When zincblende CdTe is calculated with GW (G0W0@LDA), the calculated bandgap energy is 1.2 eV. Experimentally, it has a band gap of 1.45 eV (298 K).
When O₉Sr₃Ti₂Zr in P4/mmm (on the lattice of Ba3ZrTi2O9) is calculated with PBE0, the calculated bandgap energy is 3.8 eV.